Formula	Case	Theory	Remark	Result
silicon–carbon bond cleavage by HF under aqueous conditions for SiC or SiCO modeled as the cluster Si(OH)3-CH2SiH3	no further explicit waters, etchant at 1 mol/L, a second alternative to the lowest path found, dissociative path	ωB97M-V/C-PCM//B3LYP-D4	this method missed its lab check	ΔG‡(25 °C, largest rise from reactants or any earlier minimum) 167.5 kJ mol⁻¹
the aqueous cleavage of the Si-O bond of Si(OH)3-OSiH3 (a cluster model of SiO2) by H2O2 (keeping its O-O bond)	3 further explicit waters, etchant at 1 mol/L, an alternative to the lowest path found, associative path	ωB97M-V/SMD//B3LYP-D4	this method missed its lab check	ΔG‡(25 °C, largest rise from reactants or any earlier minimum) 96.0 kJ mol⁻¹
aqueous cleavage of the In-O bond of [In(OH)3-OSi(OH)3]⁻ (a cluster model of a silicate of In) by F⁻	3 further explicit waters, etchant at 1 mol/L, an alternative to the lowest path found, a path on which the metal first binds the new group	LC-ωPBE-D3(BJ)/SMD//B3LYP-D4	this method missed its lab check; continuum solvation is poor at so high a charge; the metal has fewer neighbors than in many solids, so may react far more easily than its film; the metal may hold too few waters; ωB97M-V's barriers on metals are below measured ones; forms with a further bridge, which can be much lower, were left out	ΔG‡(25 °C, largest rise from reactants or any earlier minimum) 50.7 kJ mol⁻¹
aqueous oxidation of the Si-H bond of Si(OSiH3)3-H (a cluster model of silicon's native oxide) by ClO⁻	3 further explicit waters, etchant at 1 mol/L, multistep oxidation	ωB97M-V/SMD//B3LYP-D4	this method missed its lab check	ΔG‡(25 °C, largest rise from reactants or any earlier minimum) 70.8 kJ mol⁻¹; log10 k (Eyring, per bond, k in s⁻¹, 25 °C, 1 M etchant) 0.4; log k2 (Eyring, per bond, k2 in M⁻¹ s⁻¹, 25 °C, infinite dilution) 0.4
H3PO4 attack on cluster-modeled low-k organosilicate (Si(CH3)3-OH) in water with Si-O bond rupture	3 further explicit waters, etchant at 1 mol/L, direct path with no adduct	LC-ωPBE-D3(BJ)/SMD//B3LYP-D4	this method missed its lab check; a structure keeps a stray imaginary mode	ΔG‡(25 °C, largest rise from reactants or any earlier minimum) 87.9 kJ mol⁻¹; log10 k (Eyring, per bond, k in s⁻¹, 25 °C, 1 M etchant) -2.6
HF2⁻-mediated Sc–O bond scission in the Sc2O3 model cluster Sc(OH)2(H2O)-OSc(OH)2(H2O) in water	3 further explicit waters, etchant at 1 mol/L, a path on which the metal first binds the new group	ωB97M-V/SMD//B3LYP-D4	this method missed its lab check; the metal has fewer neighbors than in many solids, so may react far more easily than its film; the metal may hold too few waters; ωB97M-V's barriers on metals are below measured ones; forms with a further bridge, which can be much lower, were left out	ΔG‡(25 °C, largest rise from reactants or any earlier minimum) 54.2 kJ mol⁻¹; log10 k (Eyring, per bond, k in s⁻¹, 25 °C, 1 M etchant) 3.3
aqueous oxidation of the Si-Si bond of SiH2(SiH3)-SiH3 (a cluster model of silicon) by H2O2 with F⁻	3 further explicit waters, etchant at 1 mol/L, its parts already together, multistep oxidation	DLPNO-CCSD(T)/CBS//B3LYP-D4 plus ωB97M-V/SMD solvation	this method missed its lab check	ΔG‡(25 °C, largest rise from reactants or any earlier minimum) 98.2 kJ mol⁻¹; lg(k/s⁻¹) per bond from Eyring theory at 25 °C and c(preassociated etchant) = 1 mol/L -4.4
the aqueous oxidation of the Ge-Si bond of Ge(SiH3)(OH)2-SiH3 (a cluster model of SiGe) by H2O2	1 further explicit water, etchant at 1 mol/L, multistep oxidation	PBE0-D3(BJ)/SMD//B3LYP-D4	this method missed its lab check; ωB97M-V's barriers for Ge and SiGe are far above those from measured etch rates	ΔG‡(25 °C, largest rise from reactants or any earlier minimum) 100.9 kJ mol⁻¹; log10 k (Eyring, per bond, k in s⁻¹, 25 °C, 1 M etchant) -4.9
aqueous reaction of water with the SiGe model cluster GeH(SiH3)F-SiH3 that breaks the Ge–Si bond	3 further explicit waters, in pure water, associative path	r2SCAN-D4/SMD//B3LYP-D4	this method missed its lab check; ωB97M-V's barriers for Ge and SiGe are far above those from measured etch rates	ΔG‡(25 °C, largest rise from reactants or any earlier minimum) 150.4 kJ mol⁻¹; log10 k (Eyring, per bond, k in s⁻¹, 25 °C, pure water) -13.6
Zr–O bond scission in aqueous Zr(OH)3-OZr(OH)3, a molecular model of ZrO2, by H2O with the aid of NH3	3 further explicit waters, etchant at 1 mol/L, hydrolysis	ωB97M-V/SMD//B3LYP-D4	this method missed its lab check; rough, as its top isn't a saddle; the metal has fewer neighbors than in many solids, so may react far more easily than its film; the metal may hold too few waters; ωB97M-V's barriers on metals are below measured ones; forms with a further bridge, which can be much lower, were left out	ΔG‡(25 °C, largest rise from reactants or any earlier minimum) 49.1 kJ mol⁻¹; log10 k (Eyring, per bond, k in s⁻¹, 25 °C, 1 M etchant) 4.2
aqueous oxidation of the Si-Si bond of Si(SiH3)F2-SiH3 (a cluster model of silicon) by H2O2 with H3O⁺	3 further explicit waters, etchant at 1 mol/L, its parts already together, multistep oxidation	LC-ωPBE-D3(BJ)/SMD//B3LYP-D4	this method missed its lab check	ΔG‡(25 °C, largest rise from reactants or any earlier minimum) 93.8 kJ mol⁻¹; lg(k/s⁻¹) per bond from Eyring theory at 25 °C and c(preassociated etchant) = 1 mol/L -3.6
the aqueous cleavage of the Si-C bond of SiF3-CH3 (a cluster model of a low-k organosilicate) by F⁻	3 further explicit waters, etchant at 1 mol/L, an alternative to the lowest path found, associative path	ωB97M-V/C-PCM//B3LYP-D4	this method missed its lab check; rough, as a constrained structure stands in for a saddle	ΔG‡(25 °C, largest rise from reactants or any earlier minimum) 127.5 kJ mol⁻¹
wet-etch reaction in which liquid water breaks the Ge-Ge bond of germanium modeled as a GeH(OH)2-GeH3 cluster	3 further explicit waters, in pure water, an alternative to the lowest path found, associative path	PBE0-D3(BJ)/SMD//B3LYP-D4	this method missed its lab check; ωB97M-V's barriers for Ge and SiGe are far above those from measured etch rates	ΔG‡(25 °C, largest rise from reactants or any earlier minimum) 141.1 kJ mol⁻¹
Si–O bond cleavage in Si(OH)2F-OSiH3 (a cluster model of SiO2) by aqueous NH2OH attacking through its O atom	3 further explicit waters, etchant at 1 mol/L, an alternative to the lowest path found, associative path	ωB97M-V/SMD//B3LYP-D4	this method missed its lab check	ΔG‡(25 °C, largest rise from reactants or any earlier minimum) 83.1 kJ mol⁻¹
the aqueous cleavage of the Ta-O bond of TaO(OH)2-OTaO(OH)2 (a cluster model of Ta2O5) by HO2⁻ (keeping its O-O bond)	3 further explicit waters, etchant at 1 mol/L, an alternative to the lowest path found, a path on which the metal first binds the new group	ωB97M-V/SMD//B3LYP-D4	this method missed its lab check; rough, as a constrained structure stands in for a saddle; the metal has fewer neighbors than in many solids, so may react far more easily than its film; the metal may hold too few waters; ωB97M-V's barriers on metals are below measured ones; forms with a further bridge, which can be much lower, were left out	ΔG‡(25 °C, largest rise from reactants or any earlier minimum) 65.4 kJ mol⁻¹
germanium–hydrogen bond cleavage by HF in aqueous media for germanium modeled as a Ge(GeH3)2F–H cluster	3 further explicit waters, etchant at 1 mol/L, an alternative to the lowest path found, direct path with no adduct	ωB97M-V/C-PCM//B3LYP-D4	this method missed its lab check; ωB97M-V's barriers for Ge and SiGe are far above those from measured etch rates	ΔG‡(25 °C, largest rise from reactants or any earlier minimum) 145.5 kJ mol⁻¹
aqueous oxidation of the Si-Si bond of SiH-Si across the dimer of a nine-atom cage cut from Si(100) and capped with H (a cluster model of silicon) by HO2⁻	3 further explicit waters, etchant at 1 mol/L, an alternative to the lowest path found, multistep oxidation	ωB97M-V/C-PCM//B3LYP-D4	this method missed its lab check	ΔG‡(25 °C, largest rise from reactants or any earlier minimum) 40.6 kJ mol⁻¹
the aqueous oxidation of the Si-Si bond of Si(OH)3-SiH3 (a cluster model of silicon) by HO2⁻	3 further explicit waters, etchant at 1 mol/L, multistep oxidation	ωB97M-V/C-PCM//B3LYP-D4	this method missed its lab check	ΔG‡(25 °C, largest rise from reactants or any earlier minimum) 27.4 kJ mol⁻¹; log10 k (Eyring, per bond, k in s⁻¹, 25 °C, 1 M etchant) 8.0
the aqueous cleavage of the Si-N bond of Si(NHSiH3)3-NH2 (a cluster model of silicon nitride) by HCl	3 further explicit waters, etchant at 1 mol/L, its parts already together, an alternative to the lowest path found, direct path with no adduct	r2SCAN-D4/SMD//B3LYP-D4	this method missed its lab check; ωB97M-V's Si-N barriers are far below those from measured etch rates	ΔG‡(25 °C, largest rise from reactants or any earlier minimum) 66.0 kJ mol⁻¹
aqueous cleavage of the Sb-O bond of Sb(OH)2-OSb(OH)2 (a cluster model of the native oxide of a III-V compound of Sb) by HF2⁻	3 further explicit waters, etchant at 1 mol/L, associative path	ωB97M-V/SMD//B3LYP-D4	this method missed its lab check	ΔG‡(25 °C, largest rise from reactants or any earlier minimum) 34.5 kJ mol⁻¹; log10 k (Eyring, per bond, k in s⁻¹, 25 °C, 1 M etchant) 6.7; log k2 (Eyring, per bond, k2 in M⁻¹ s⁻¹, 25 °C, infinite dilution) 6.7
Zr–O bond cleavage in the zirconium silicate cluster model Zr(OH)3–OSi(OH)3 by aqueous H2O2 with the reagent's O–O bond left intact	3 further explicit waters, etchant at 1 mol/L, a path on which the metal first binds the new group	LC-ωPBE-D3(BJ)/SMD//B3LYP-D4	this method missed its lab check; the metal has fewer neighbors than in many solids, so may react far more easily than its film; the metal may hold too few waters; ωB97M-V's barriers on metals are below measured ones; forms with a further bridge, which can be much lower, were left out	ΔG‡(25 °C, largest rise from reactants or any earlier minimum) 42.6 kJ mol⁻¹; log10 k (Eyring, per bond, k in s⁻¹, 25 °C, 1 M etchant) 5.3
F⁻-induced Si–H bond scission in the SiGe model cluster Si(GeH3)3–H in water	3 further explicit waters, etchant at 1 mol/L, associative path	r2SCAN-D4/SMD//B3LYP-D4	this method missed its lab check	ΔG‡(25 °C, largest rise from reactants or any earlier minimum) 110.7 kJ mol⁻¹; log10 k (Eyring, per bond, k in s⁻¹, 25 °C, 1 M etchant) -6.6
HCl-induced indium–nitrogen bond cleavage in [In(OH)3–NH2]⁻(aq) (a molecular model of InN under basic conditions)	3 further explicit waters, etchant at 1 mol/L, its parts already together, a path on which the metal first binds the new group	LC-ωPBE-D3(BJ)/SMD//B3LYP-D4	this method missed its lab check; the metal has fewer neighbors than in many solids, so may react far more easily than its film; the metal may hold too few waters; ωB97M-V's barriers on metals are below measured ones	ΔG‡(25 °C, largest rise from reactants or any earlier minimum) 38.0 kJ mol⁻¹; lg(k/s⁻¹) per bond from Eyring theory at 25 °C and c(preassociated etchant) = 1 mol/L 6.1
the aqueous cleavage of the Si-Si bond of Si(OH)3-SiH3 (a cluster model of silicon) by HF with H3O⁺	3 further explicit waters, etchant at 1 mol/L, its parts already together, associative path	LC-ωPBE-D3(BJ)/SMD//B3LYP-D4	this method missed its lab check	ΔG‡(25 °C, largest rise from reactants or any earlier minimum) 118.8 kJ mol⁻¹; lg(k/s⁻¹) per bond from Eyring theory at 25 °C and c(preassociated etchant) = 1 mol/L -8.0
SiH(GeH3)2-H + H2O (aqueous Si-H cleavage, SiGe cluster model)	3 further explicit waters, in pure water, direct path with no adduct	ωB97M-V/C-PCM//B3LYP-D4	this method missed its lab check	ΔG‡(25 °C, largest rise from reactants or any earlier minimum) 138.3 kJ mol⁻¹; log10 k (Eyring, per bond, k in s⁻¹, 25 °C, pure water) -11.4
aqueous cleavage of the Si-O bond of SiF-O at a corner of the cage Si4O6, whose other corners bear H (a cluster model of SiO2) by acid hydrolysis with H3O⁺	3 further explicit waters, etchant at 1 mol/L, an alternative to the lowest path found, associative path	r2SCAN-D4/SMD//B3LYP-D4	this method missed its lab check; probably too high, as the hydronium must stay beside the bond	ΔG‡(25 °C, largest rise from reactants or any earlier minimum) 55.5 kJ mol⁻¹
the aqueous cleavage of the Si-N bond of Si(NH2)-NH at a corner of the cage Si4(NH)6, whose other corners bear H (a cluster model of silicon nitride) by water	3 further explicit waters, in pure water, associative path	PBE0-D3(BJ)/SMD//B3LYP-D4	this method missed its lab check; ωB97M-V's Si-N barriers are far below those from measured etch rates	ΔG‡(25 °C, largest rise from reactants or any earlier minimum) 76.5 kJ mol⁻¹; log10 k (Eyring, per bond, k in s⁻¹, 25 °C, pure water) -0.6
HF/H3PO4-induced Si–O scission in Si(OSiH3)2(OH)-OSiH3 (a cluster mimicking SiO2) in aqueous medium	3 further explicit waters, etchant at 1 mol/L, its parts already together, associative path	PBE0-D3(BJ)/SMD//B3LYP-D4	this method missed its lab check	ΔG‡(25 °C, largest rise from reactants or any earlier minimum) 66.0 kJ mol⁻¹; lg(k/s⁻¹) per bond from Eyring theory at 25 °C and c(preassociated etchant) = 1 mol/L 1.2
aqueous cleavage of the B-O bond of B(OH)2-OSi(OH)3 (a cluster model of borosilicate glass) by two HF	3 further explicit waters, etchant at 1 mol/L, its parts already together, associative path	PBE0-D3(BJ)/SMD//B3LYP-D4	this method missed its lab check	ΔG‡(25 °C, largest rise from reactants or any earlier minimum) 47.3 kJ mol⁻¹; lg(k/s⁻¹) per bond from Eyring theory at 25 °C and c(preassociated etchant) = 1 mol/L 4.5
aqueous reaction in which the HO2⁻ anion oxidizes the germanium–silicon bond of the SiGe model cluster Ge(OH)3-SiH3	3 further explicit waters, etchant at 1 mol/L, an alternative to the lowest path found, multistep oxidation	r2SCAN-D4/SMD//B3LYP-D4	this method missed its lab check; ωB97M-V's barriers for Ge and SiGe are far above those from measured etch rates	ΔG‡(25 °C, largest rise from reactants or any earlier minimum) 38.3 kJ mol⁻¹
Si–N bond cleavage by F⁻ in the silicon nitride cluster model Si(NH2)2F-NHSiH3 in aqueous solution	2 further explicit waters, etchant at 1 mol/L, an alternative to the lowest path found, associative path	ωB97M-V/SMD//B3LYP-D4	this method missed its lab check; ωB97M-V's Si-N barriers are far below those from measured etch rates	ΔG‡(25 °C, largest rise from reactants or any earlier minimum) 73.7 kJ mol⁻¹
reaction of HCl with GaCl2(H2O)–PH2 (model compound for GaP) that cleaves the Ga–P linkage in aqueous solution	3 further explicit waters, etchant at 1 mol/L, its parts already together, a path on which the metal first binds the new group	ωB97M-V/SMD//B3LYP-D4	this method missed its lab check; the metal has fewer neighbors than in many solids, so may react far more easily than its film; the metal may hold too few waters; ωB97M-V's barriers on metals are below measured ones	ΔG‡(25 °C, largest rise from reactants or any earlier minimum) 39.0 kJ mol⁻¹; lg(k/s⁻¹) per bond from Eyring theory at 25 °C and c(preassociated etchant) = 1 mol/L 6.0